Computed values

* regular Si-O bond near the interface of SiO2 on Si(001), 0.7 Å into the amorphous SiO2 from interface 1, total charge 0, reaction: among the atoms of Si-O + HCl, a step that breaks Cl-H and forms Si-Cl and O-H: DFT-HSE06 (remark: one path at one site in one model; not checked against measurements) E_IS − E(site⁰) − E(HCl, gas) 0.02 eV, FS energy referenced to the separated reactants, neutral site and gas-phase HCl 1.50 eV